Calculated properties

Formula	Symmetry	System	Functional	Remark	Total-energy difference E − E_R3m [meV per atom]
4H-silicon carbide	P63mc	relaxed from P63mc	DFT-PBE	doubtful: it includes the strain energy of another functional's geometry	-749.4